adsorbed SiH<sub>3</sub> on the Si-terminated (111) surface of C54-phase TiSi<sub>2</sub> at a N(CH<sub>3</sub>)<sub>2</sub> precoverage of 3.7 nm⁻², surface cell area 1.36 nm² / optB88-vdW//rev-vdW-DF2 (remark: the same calculation in rev-vdW-DF2 missed its lab check on clean surfaces) / formation energy with SiH<sub>4</sub>(g) and H<sub>2</sub>(g) as reference states -0.12 eV / change in adsorbate binding energy from the clean surface (positive = weakened, negative = strengthened) 0.23 eV
reaction H<sub>3</sub>PO<sub>4</sub> + Hf(OH)<sub>3</sub>(OHfF(OH)<sub>2</sub>) → P(O)(OH)<sub>2</sub>(OHfF(OH)<sub>2</sub>) + Hf(OH)<sub>4</sub> in water, undissociated species, c = 1 mol/L, pure H2O as implicit solvent only / ωB97M-V/C-PCM//B3LYP-D4 (remark: checked against only a few measurements) / free-energy change ΔG from reactants to products at 25 °C -3.9 kJ/mol
homogeneous gas reaction SiF<sub>4</sub> + SiH<sub>3</sub> → SiF<sub>3</sub> + SiH<sub>3</sub>F (abstraction route) / ωB97X-D3(BJ) / activation entropy at 298 K and 1 bar relative to the separated reactants on the doublet surface -125.5 J/(mol K) / ZPE(TS) − ΣZPE(isolated reactants) for the doublet path 6.3 kJ/mol
gas-phase dissociative ionization e⁻ + GaMePh → GaPh⁺ + CH3 + 2 e⁻ / ωB97M-V//ωB97X-D3(BJ) (remark: not checked against measurements) / thermochemical reaction threshold ΔE(0 K) 9.02 eV